Relaxed structures from a DFT study of the ligand transfer Cl* + Zn(C2H5)2 → C2H5* + ZnCl(C2H5), which hands C2H5 to a top Hf atom (originally bonded to 4 O and 3 Cl) on chlorinated monoclinic HfO2(-111), with 9.2 Cl per nm²

They can include metastable forms and reference structures, such as a clean host or a free molecule. Learned potentials proposed many of the starting structures, and made any amorphous part.

A slab (C4Cl24H10Hf36O60Zn), relaxed in r2SCAN+rVV10 with the first 42 atoms held:
135
Lattice="11.8704 0 0 -4.9449 11.0328 0 0 0 30" pbc="T T F"
Cl 4.511 2.11 6
Cl -1.092 5.788 6.001
Cl 5.171 9.465 6
Cl -0.351 2.509 6.469
Cl 5.913 6.187 6.468
Cl 0.31 9.863 6.469
Cl 7.944 3.608 6.684
Cl 2.34 7.286 6.684
Cl -3.265 10.963 6.684
Cl 7.888 0.628 6.99
Cl 2.283 4.305 6.99
Cl -3.322 7.982 6.99
O 10.39 0.469 8.192
Hf 9.594 2.335 8.177
O 4.785 4.146 8.191
Hf 3.989 6.012 8.177
O -0.821 7.824 8.192
Hf -1.616 9.69 8.177
Hf 3.752 2.41 8.281
Hf -1.853 6.087 8.281
Hf 4.413 9.765 8.281
O 4.139 0.48 8.472
O -1.466 4.158 8.473
O 4.799 7.835 8.473
Hf 6.124 0.074 8.667
Hf 0.519 3.752 8.666
Hf 6.784 7.429 8.666
O 1.78 2.051 8.759
O 8.045 5.729 8.76
O 2.44 9.406 8.759
Hf 0.452 0.42 8.874
Hf 6.717 4.098 8.874
Hf 1.112 7.775 8.874
O 5.896 2.092 9.122
O 0.29 5.77 9.121
O 6.556 9.447 9.121
O -0.585 2.196 9.509
O 5.681 5.873 9.509
O 0.076 9.551 9.509
O 8.383 2.891 9.671
O 2.777 6.569 9.671
O -2.828 10.246 9.671
O 3.76 2.923 10.388
O -1.845 6.598 10.388
O 4.421 10.277 10.389
O 6.625 0.191 10.747
O 1.018 3.868 10.748
O 7.284 7.546 10.747
O 0.229 0.289 10.986
O 6.495 3.967 10.986
O 0.89 7.644 10.985
Hf 5.438 2.034 11.284
Hf -0.166 5.71 11.284
Hf 6.1 9.386 11.281
O 4.192 0.41 11.448
O 4.852 7.765 11.45
O -1.414 4.086 11.451
Hf -0.273 2.316 11.623
Hf 5.992 5.993 11.624
Hf 0.387 9.67 11.623
Hf 8.527 3.477 11.668
Hf 2.923 7.155 11.667
Hf -2.682 10.834 11.666
O 9.672 1.69 11.83
O 4.068 5.37 11.829
O -1.538 9.047 11.828
Hf 8.426 0.062 11.979
Hf 2.825 3.74 11.982
Hf -2.78 7.416 11.981
O 1.755 1.821 12.295
O 8.019 5.497 12.297
O 2.415 9.175 12.294
O 7.238 1.908 12.517
O 1.635 5.587 12.516
O -3.971 9.264 12.514
O 4.497 2.844 12.884
O -1.108 6.52 12.882
O 5.156 10.194 12.884
O -0.123 2.905 13.643
O 6.14 6.585 13.644
O 0.538 10.263 13.64
O -2.362 10.944 13.749
O 8.844 3.584 13.752
O 3.242 7.266 13.752
O 7.978 0 14.143
O 2.371 3.679 14.146
O -3.233 7.357 14.145
Hf 1.55 1.679 14.412
Hf 7.812 5.356 14.414
Hf 2.206 9.033 14.411
O 0.209 0.063 14.497
O 6.473 3.736 14.51
O 0.867 7.412 14.503
Hf 7.731 2.022 14.572
Hf 2.126 5.701 14.571
Hf -3.474 9.38 14.567
O 9.716 1.62 14.814
O 4.111 5.302 14.812
O -1.49 8.979 14.806
Hf 4.5 3.371 14.996
Hf -1.106 7.047 14.993
Hf 5.163 10.72 14.974
O 3.465 1.63 15.117
Hf -1.354 3.443 15.137
O -2.142 5.306 15.112
Hf 4.912 7.122 15.143
O 4.117 8.986 15.131
Hf -0.691 10.8 15.138
Cl 6.646 8.831 16.245
Cl 5.987 1.467 16.271
Cl 0.378 5.142 16.265
Cl 0.313 2.164 16.607
Cl 6.587 5.853 16.605
Cl 0.978 9.522 16.599
Cl 8.59 3.263 16.811
Cl 2.969 6.93 16.809
Cl -2.621 10.612 16.808
Cl 9.388 0.006 17.286
Cl 3.783 3.671 17.287
Cl -1.822 7.345 17.287
H 5.281 7.723 18.455
H 6.604 9.879 18.993
H 6.888 0.003 19.205
C 5.27 8.199 19.444
H 7.456 8.408 19.468
Zn 3.626 9.218 19.58
H 1.129 9.543 19.618
C 6.556 9.007 19.652
C 1.976 10.183 19.893
H 5.239 7.363 20.152
H 6.627 9.384 20.675
C 1.809 10.667 21.339
H 5.824 0.194 21.479
H 7.571 0.292 21.645
H 1.79 9.833 22.044
